DFT results

compound & symmetry & method & result \\
\hline
orthorhombic BaCuLaSe$_{3}$ & No. 62 & r2SCAN+rVV10 & Ba RMS displacement per axis at 0 K 0.041 Å; La RMS displacement per axis at 0 K 0.036 Å; Cu RMS displacement per axis at 0 K 0.054 Å; Se RMS displacement per axis at 0 K 0.043 Å \\
monoclinic BBaBiO$_{4}$ & No. 12 & r²SCAN & Ba RMS displacement per axis at 0 K 0.039 Å; Bi RMS displacement per axis at 0 K 0.033 Å; B RMS displacement per axis at 0 K 0.056 Å; O RMS displacement per axis at 0 K 0.065 Å \\
NaSH & P21/m & r²SCAN & Na RMS displacement per axis at 0 K 0.080 Å; H RMS displacement per axis at 0 K 0.182 Å; S RMS displacement per axis at 0 K 0.067 Å \\
LaCuTeS & P21/c & r²SCAN & La RMS displacement per axis at 0 K 0.037 Å; Cu RMS displacement per axis at 0 K 0.052 Å; Te RMS displacement per axis at 0 K 0.038 Å; S RMS displacement per axis at 0 K 0.051 Å \\
cubic CoIn$_{2}$O$_{4}$ & No. 227 & r2SCAN+U & Co RMS displacement per axis at 0 K 0.041 Å; In RMS displacement per axis at 0 K 0.033 Å; O RMS displacement per axis at 0 K 0.053 Å \\
cubic La$_{6}$O$_{12}$Sb$_{4}$Te$_{3}$ & No. 227 & r²SCAN & La RMS displacement per axis at 0 K 0.034 Å; Sb RMS displacement per axis at 0 K 0.035 Å; O RMS displacement per axis at 0 K 0.059 Å; Te RMS displacement per axis at 0 K 0.042 Å \\
triclinic LiMnO$_{5}$P & No. 2 & r2SCAN+U & Li RMS displacement per axis at 0 K 0.105 Å; Mn RMS displacement per axis at 0 K 0.035 Å; P RMS displacement per axis at 0 K 0.038 Å; O RMS displacement per axis at 0 K 0.055 Å \\
cubic ClGa$_{3}$Na$_{4}$O$_{12}$Si$_{3}$ & No. 218 & r²SCAN & Na RMS displacement per axis at 0 K 0.068 Å; Ga RMS displacement per axis at 0 K 0.040 Å; Si RMS displacement per axis at 0 K 0.043 Å; O RMS displacement per axis at 0 K 0.060 Å; Cl RMS displacement per axis at 0 K 0.067 Å \\
CsCl-type CsI & - & r2SCAN+rVV10 & Cs RMS displacement per axis at 0 K 0.052 Å; I RMS displacement per axis at 0 K 0.051 Å \\
triclinic Cl$_{4}$GdNa & No. 2 & r2SCAN+rVV10 & Na RMS displacement per axis at 0 K 0.078 Å; Gd RMS displacement per axis at 0 K 0.038 Å; Cl RMS displacement per axis at 0 K 0.062 Å \\
hexagonal CuKTe & No. 194 & r2SCAN+rVV10 & K RMS displacement per axis at 0 K 0.063 Å; Cu RMS displacement per axis at 0 K 0.051 Å; Te RMS displacement per axis at 0 K 0.041 Å \\
monoclinic MnO$_{12}$P$_{3}$TiZn & No. 9 & r2SCAN+U & Zn RMS displacement per axis at 0 K 0.053 Å; Mn RMS displacement per axis at 0 K 0.039 Å; Ti RMS displacement per axis at 0 K 0.039 Å; P RMS displacement per axis at 0 K 0.040 Å; O RMS displacement per axis at 0 K 0.060 Å \\